Computed values

r2SCAN+rVV10 gives the band of the umbrella of CH3 bonded to C (mixed with the C-C stretch of CH2 bonded to C and Ru; 4 modes per cell) at the reacting site after the step O-H* + Ru(EtCp)(dmpd) → O-Ru(dmpd)* + EtCpH (dmpd = 2,4-dimethylpentadienyl) on α-cristobalite SiO2(101) with 4.9 single silanols per nm² (1.6 nm² cell) (remark: such values missed their lab check in r2SCAN+rVV10; the product may have lower forms) an ω_harm (intensity-weighted mean) of 1394 cm⁻¹ and a harmonic band position after H → D exchange of 1176 cm⁻¹.